a Si dangling bond (backed by three N) with added Cl near the interface of Si3N4 on the polar faces of Al0.25Ga0.75N, 5.1 Å into the amorphous Si3N4 from interface 2, the N face, (000-1), of Al0.25Ga0.75N against Si3N4 | HSE06 (remark: one site in one model; the site was built around H, so may be tight; a lower structure may be missing; not checked against measurements) | E_pass (vs. Cl₂ molecules, E_F at Al₀.₂₅Ga₀.₇₅N midgap, exothermic if negative): -2.29 eV | ΔE_pass for HCl → 1/2 H₂ passivation (exothermic < 0), E_F at midgap of Al₀.₂₅Ga₀.₇₅N: -1.31 eV